We ran DFT-r2SCAN on decohesion at a (001) layer of cobalt atoms substituting for molybdenum in Mo1 Si2 (#139) (C11b-type structure, Co coverage 2.44 nm⁻² (1 per 4 in-plane primitive cells), neutral supercell, cut across a 1.33 Å interplanar gap, both faces Si-terminated, Co on the post-cleavage relaxed surface) and found that its partial charge on cobalt from Bader analysis is -0.63 e, its shortest cobalt-silicon distance is 2.232 Å and its z(Co) − z(topmost host atom) is -1.60 Å.
We ran HSE06 ΔSCF on r²SCAN+rVV10 geometries on a surface Hf atom (bonded to 6 O, and to O of the adsorbate; 1.4 Å below the adsorbate-free surface's top heavy atom) beside adsorbed atomic O on bare monoclinic-phase HfO2 (-111) substrate (θ = 0.76 nm⁻²) (remark: its lab check passed, but had no case like this; less sure for a transition metal in a compound) and found that its Hf 4f7/2 relative binding energy (substrate line set to zero) is 0.33 eV.
We ran DFT-HSE06 on B on Si's site next to Mg on Si's site in β-Si3N4 (P63/m) (in its lowest form at each charge) (remark: the pair may not be bound; not checked against measurements) and found that its (2-/3-) thermodynamic transition level above the valence band edge is 2.64 eV, its pressure coefficient of the (-2/-3) transition level relative to the valence band maximum is 5 meV/GPa and its pressure coefficient of the (-2/-3) transition level relative to the conduction band, as depth below the CBM is 8 meV/GPa.
When Ti_2 on unpassivated Ge(100) p(2×2) (buckled-dimer reconstruction) (lowest energy found, reactions with the surface allowed) is calculated with HSE06+D3(BJ)//r²SCAN+rVV10 (remark: the same calculation in r2SCAN+rVV10 missed its lab check; an atom lies within the surface; includes the cost of raising sunken adatoms to the surface; it reacts with the surface, and a lower structure may well be missing; the program warned about an electronic state), the binding energy per atom relative to isolated adatoms (positive = bound) is -0.48 eV.
When Pb diffusing along the Σ11 (113)[1-10] STGB of fcc Rh is calculated with DFT-PBEsol (remark: the same calculation in r2SCAN missed its lab check), the excess energy of Pb on a substitutional site over the most favorable Pb configuration there is 0.00 eV and the energy of the Pb–vacancy pair on the Rh lattice sites above the Pb ground-state configuration there is 0.76 eV.
We ran DFT-PBEsol on the band of the rock of CH3 bonded to N (the highest in wavenumber of 3 such; 3 modes per cell) at the reacting site before the step O-Mo(NMe2)3* → O-MoH(NMe2)2* + MeN=CH2 (earlier: Mo(NMe2)4 binds at O-H and loses NMe2 as HNMe2) on α-cristobalite SiO2(101) with a single-silanol density of 4.9 nm⁻² (1.6 nm² per periodic cell) (remark: not checked against measurements; rough, from few k-points) and found that its in-plane IR intensity per cell (x + y) is 8.3 km/mol.
We ran optB86b-vdW on r²SCAN geometries on the Ge_P defect in Mo1 P1 (#187) (chemical potentials bounded by the elemental phases or spontaneous vacancy formation, competing compounds not considered) (remark: not checked against measurements) and found that its defect formation energy of dissolved Ge, Mo-rich chemical potentials, bulk Ge reference is -0.13 eV and its defect formation energy of dissolved Ge, P-rich chemical potentials, bulk Ge reference is 1.24 eV.
When an O atom (neighbours Ga at 1.82 Å (which has 4 O), Zn at 1.86 Å (3 O), Zn at 1.88 Å (3 O); 3.32 Å from the defect) at an O vacancy (charge 0; the missing O was bonded to 1 In, 1 Ga and 1 Zn; nearest metals In at 1.7 Å, Ga at 1.7 Å, Zn at 2.4 Å, Ga at 3.0 Å and Zn at 3.7 Å) in low-density amorphous structure of InGaZnO4 at 4.75 grams per cubic centimetre (broadening width 1 eV, energies corrected to reproduce the experimental peak in ZnO) is calculated with r²SCAN with a full core hole (remark: not checked against measurements; a learned potential made the glass), the cross section at the 1st of 3 maxima in the O K-edge NEXAFS spectrum is 1.06 Mb, the maximum cross-section σ_max of O K-edge absorption peak 2 of 3 is 0.92 Mb and the O K-edge XANES peak cross-section (peak 3 of 3) is 0.43 Mb.
When the Re_Mg defect in Mg1 O1 (#225) (charge +2, spin 3/2, about Oh symmetry, nucleus: Re with 6 O at 2.04 Å, part of the defect and with the most spin) is calculated with r²SCAN on HSE06 geometries, the spin density integrated over the atom's Voronoi cell is 2.194 electrons.
When the complex formed by a carbon-site vacancy and substitutional vanadium on the silicon site in 4H-SiC (C(h) and Si(h) sites, M = 1 μB (q = 0) and 0 μB (q = -1)) is calculated with HISS (remark: the spin is unsure; such values missed their lab check), the emission linewidth at 0 K for electron capture by the 0 charge state is 0.41 eV.
We ran r²SCAN+rVV10 on Zr-substituted Zn0.67Mg0.33O in the rocksalt structure (cation-site occupancy: 4.17% Zr, 4.17% compensating vacancies) (relaxed lattice parameters and positions (zero stress), one Zn28Mg16Zr2O48 SQS, no configurational averaging) (remark: this method missed its lab check) and found that its energy relative to the wurtzite phase is -35.2 meV per formula unit.
We ran r²SCAN+rVV10 on the etch step (*Si)2(*SiI)SiI + Br(g) → (*Si)2SiIBr + *SiI• (Br• breaking the Si-Si dimer bond) on Si(100)-(2×1), with one I on each dimer atom (1.18 nm² cell) (remark: a ligand bridges two atoms, which the equation doesn't show; includes the strain of a crowded layer; without the halogen atom's spin-orbit coupling) and found that its ZPE correction to the reaction energy (separated reactants → product) is 0.01 eV.
When the reaction SiCl2CH2CHCH2* → SiClCH2CHCH2* + Cl* on Co/Si-terminated CoSi2(110) is calculated with harmonic transition-state theory on RPBE//rev-vdW-DF2 (remark: the surface itself rearranges), the lg(k_rev/s⁻¹) at 300 °C, site-normalised, unit coverages is 12.4.
We ran DFT-HSE06 on Hf on Al's site next to N on O's site in theta-Al2O3 (C2/m) (charge -1, spin 1/2, on the Al site with 6 O at a mean 1.93 Å and the O site with 4 Al at a mean 1.93 Å, about Cs symmetry, nucleus: O with 2 Al at 1.75 to 1.80 Å and 1 Hf at 2.04 Å, 2.04 Å from the atom with the most spin, mean of 2 alike) and found that its l = 1 component of the spin population in the atom's PAW sphere is 0.029 electrons.
We ran r²SCAN on HSE06 geometries on the Co_Hf defect in ordered Hf0.5Zr0.5O2 (#7) (polar orthorhombic phase, Hf and Zr in alternate (001) planes, charge -2, spin 3/2, about C1 symmetry, nucleus: O with 2 Zr at 1.98 to 2.08 Å and 1 Co at 2.13 Å, 2.13 Å from the atom with the most spin, mean of 2 alike) (remark: in a test radical the isotropic part was over 25% off the all-electron value) and found that its isotropic ¹⁷O HFCC is -12.0 MHz and its ¹⁷O dipolar hyperfine coupling T (A∥ = a_iso + 2T) is -2.59 MHz.
We ran DD-r²SCAN on the Ir_Ge defect in rutile GeO2 (most stable configuration of each charge state) (remark: the supercell may bias an open shell's anisotropy; not checked against measurements) and found that its formation energy sensitivity to equibiaxial tensile strain in the (001) plane for the defect with charge 0, ∂E_form/∂ε is -40 meV/% and its ∂E_form/∂ε for [100] uniaxial loading with free lateral relaxation, tensile strain positive, charge 0 is -10 meV/%.
When an ordered monolayer of the carboxylic acid C13H23F3O2 (R-COOH → RCOO* + ½ H2, R = 12,12,12-trifluorododecyl) on clean W(110) (1-molecule cell, 4.72 molecules/nm²) is calculated with BEEF-vdW on rev-vdW-DF2 geometries (remark: this kind of calculation missed its lab check; such changes were mostly too negative; a carboxylate has bent over, and binds through its carbon too), the work function shift ΔΦ on coating is 0.39 eV.
We ran RPBE//rev-vdW-DF2 on the dissociation of adsorbed HCHO into adsorbed CH2 and O on CO-precovered Ru(0001) (9.8 CO per nm²) (slab cell with a surface area of 1.02 nm²) and found that its intrinsic activation energy of the surface step, from the adsorbed reactant is 1.33 eV, its transition-state energy relative to the separately adsorbed products is 1.80 eV and its coverage-induced shift of the transition-state energy from its clean-surface value, both relative to the gas phase is 0.97 eV.
When the Mo_Ni defect 1.4 Å beneath the Al-terminated (100) surface of NiAl is calculated with rev-vdW-DF2 (remark: this method missed its lab check on pure metals; the clean slab may be magnetic), the E_f(Mo_Ni) vs. solid Mo and FM bulk Ni is 1.17 eV.
We ran DD-PBE0 on O-site N in amorphous In-Ga mixed oxide ([In]:[Ga] = 1:5) (site-averaged) (remark: a learned potential made the glass; not checked against measurements, and a related check on crystals missed) and found that its ΔE for filling V_O with ½N2 (q = 0 → -1, EF = E_CBM, negative if favorable) is -1.09 eV.
We ran ωB97M-V/SMD//B3LYP-D4 with no outer waters on aqueous [Sn(SO4)(OH)(H2O)2]⁻ (distorted seesaw, singlet, ligand bound by 1 sulfuryl O; ligand, in any protonation state: sulfate) and found that its highest occupied molecular orbital (HOMO) energy is -9.475 eV, its lowest virtual orbital energy εL (possibly a diffuse state) is 0.827 eV, its ΔE_solv (continuum model) is -318.0 kJ mol⁻¹ and its μ (center-of-mass origin) is 14.36 D.
We ran DFT-r2SCAN on Ag diffusion along the coincidence interface of Cu(111) with β-Si3N4(0001) (near-coincidence 9:1 cell, rotated through 0°, Si3N4 layer under -0.3% and -0.3% in-plane strain) (remark: this method missed its lab check; an idealized interface) and found that its activation energy for migration of the Ag–vacancy pair on Cu sites along [-101] is 1.18 eV and its activation energy for migration of the Ag–vacancy pair on Cu sites along [1-21] is 1.18 eV.
We ran PBEsol on r²SCAN geometries on an added Mg atom in a-Si4O5N2 (total charge 0, sample mean over the set of cells) (remark: not checked against measurements; a learned potential made the glass; a lower path may be missing) and found that its diffusion barrier for 10 Å of travel starting at the global-minimum site is 2.47 eV.
When MoOBr4 adsorbate on Mo5Si3(110), Si-terminated is calculated with RPBE//rev-vdW-DF2 (remark: the same calculation in rev-vdW-DF2 missed its lab check on binding energies), the harmonic Gibbs free energy of adsorption at 10 Pa and 200 °C is -0.36 eV, the harmonic Gibbs free energy of adsorption at 10 Pa and 300 °C is -0.07 eV and the harmonic Gibbs free energy of adsorption at 10 Pa and 400 °C is 0.22 eV.
We ran DFT (LDA) on Ti-doped t-HfO2 (P42/nmc, 6.25% Ti on cation sites) (in-plane lattice fixed to the polar phase's (111) plane at -2% biaxial strain, most stable orientation of this phase, one Hf30Ti2O64 special quasirandom structure) (remark: the same calculation in r2SCAN+rVV10 missed its lab check; the tetragonal cell is distorted, and is tetragonal only on average) and found that its energy referenced to the polar Pca21 film is 21.8 meV per formula unit.
We ran r²SCAN with a full core hole on an O atom (of a hydroxyl; neighbours Zn at 2.03 Å (which has 4 O), Zn at 2.11 Å (5 O), In at 2.18 Å (6 O); H at 0.983 Å; 0.98 Å from the defect) at interstitial H (charge +1; as a hydroxyl; nearest metals In at 2.5 Å, Zn at 2.5 Å, Zn at 2.5 Å, Ga at 2.9 Å and In at 3.2 Å) in amorphous mixed oxide of indium, gallium and zinc in the atomic proportions 1:1:2 (broadening width 1 eV, energies corrected to reproduce the experimental peak in ZnO) (remark: not checked against measurements; a learned potential made the glass) and found that its cross section at the 1st of 2 maxima in the O K-edge NEXAFS spectrum is 1.48 Mb and its maximum cross-section σ_max of O K-edge absorption peak 2 of 2 is 0.73 Mb.
We ran a mean-field microkinetic model on optB88-vdW//rev-vdW-DF2 (worse than guessing on published processes) on thermally driven ALD of iridium on iridium (211) with Ir(C5H7O2)3, O2 and H2 dosed in that order (doses: 10 Pa for 2 s then 100 Pa for 10 s then 100 Pa for 10 s, with 5 s purges, acac: acetylacetonate) (remark: this model missed its lab check; every site acts as a step edge in the model; the model has no sink for the precursor's carbon, so any that stays limits growth; etching; that may be false, as this functional puts deposition too far uphill; the outcome rests on a by-product's vapour pressure, which is very unsure; etching may be this functional's error) and found that its net number of Ir atoms deposited per unit area per cycle at 400 °C is -1.3 atoms/nm².
We ran DFT-HSE06 on Ga+P co-substituted Hf0.5Zr0.5O2 with the tetragonal P42/nmc structure (cation-site fractions: 3.12% Ga, 3.12% P) (relaxed lattice parameters and positions (zero stress), one Hf15Zr15GaPO64 SQS, no configurational averaging) (remark: not checked against measurements; the tetragonal cell is distorted, and is tetragonal only on average) and found that its average high-frequency dielectric constant ε∞ is 4.50.
When an O atom (bonded to 1 In and 3 Zn; 3.58 Å from the defect) at an O vacancy holding one H (charge -1; as H on metal; the missing O was bonded to 1 In, 1 Ga and 2 Zn; nearest metals Ga at 1.5 Å, Zn at 1.9 Å, In at 2.0 Å, Zn at 2.7 Å and Zn at 2.8 Å) in amorphous In-Ga-Zn oxide (In:Ga:Zn = 5:1:6) is calculated with DFT-r2SCAN (remark: not checked against measurements; a learned potential made the glass; it may ionize in a larger cell; metals trap two of the electrons, and in HSE06 such forms are almost never as stable as charge +1; without the cell's charged background, about 0.2 eV higher per unit of positive charge; with the core hole its sign may differ), the initial-state O 1s core-level shift (CLS) from the mean O binding energy in the defect-free film is 0.28 eV and the initial-state chemical shift of the O 1s XPS binding energy from the same atom's defect-free value is -0.15 eV.
When an O atom (bonded to 3 In and 1 Ga; 2.99 Å from the defect) at an O vacancy holding one H (charge +1; as H on metal; the missing O was bonded to 2 In and 2 Ga; nearest metals Ga at 2.0 Å, In at 2.0 Å, In at 2.2 Å, Ga at 2.5 Å and Ga at 3.7 Å) in amorphous In-Ga oxide (In:Ga = 2:1) is calculated with DFT-r2SCAN (remark: such values missed their lab check; a learned potential made the glass), the electric quadrupole coupling constant C_Q of the O-17 nucleus is 1.90 MHz and the quadrupole asymmetry parameter η is 0.23.
We ran HISS on N-on-O substitutional defect near the amorphous Al2O3/amorphous InGaZnO4 heterointerface (depth in a-Al2O3 = 2.7 Å, relative to interface 1) (remark: one site in one model; shallow levels aren't counted; includes a wider rearrangement of the stack; a more oxidized form may be more stable; its depth differs with its charge) and found that its stable defect charge at EF − EV = 0, with EV that of a-InGaZnO4 is 5 e and its thermodynamically stable charge state for EF at the a-InGaZnO4 CBM is -1 e.
We ran r²SCAN on HSE06 geometries on the Si_Ga–N_P complex in zinc-blende GaP (#216) (charge 0, spin 1/2, about Cs symmetry, nucleus: Ga with 4 P at 2.35 to 2.42 Å, 4.08 Å from the atom with the most spin) (remark: probably depends on the cell's size) and found that its spin density integrated over the atom's Voronoi cell is 0.013 electrons.